crystal & symmetry & method & result \\
\hline
ZnSiP2S8 & P-42m & the Bethe-Salpeter equation (on r²SCAN's bands) & BSE-calculated electron–hole binding energy of the lowest-lying spin-singlet exciton 0.584 eV; singlet–triplet energy gap ΔE$_{ST}$ 182.3 meV \\
Cs4TeS5 & Cm & r²SCAN+rVV10 & theoretical band gap 1.6 eV \\
F$_{2}$OTl$_{4}$ & R$\bar{3}$m, #166 & r²SCAN+rVV10 & magnetic moment 0.0 μB/atom \\
CdK$_{2}$Sb$_{2}$Sr & Pmc2$_{1}$, #26 & hybrid DFT (HSE06) & theoretical minimum direct band gap 0.90 eV \\